Calculated properties

Formula, Case, Theory, Remark, ¹⁷O C_Q [MHz], Quadrupolar asymmetry
InGaZnO₄ in the amorphous state, "O atom (neighbours Ga at 1.85 Å (which has 4 O), In at 2.15 Å (6 O), In at 2.37 Å (4 O), In at 2.44 Å (4 O); 3.06 Å from the defect) at an O vacancy (charge 0; the missing O was bonded to 2 In and 1 Zn; nearest metals In at 1.7 Å, In at 2.0 Å, Zn at 2.6 Å, Ga at 3.4 Å and Ga at 3.7 Å)", r2SCAN, such values missed their lab check; a learned potential made the glass, 3.69, 0.72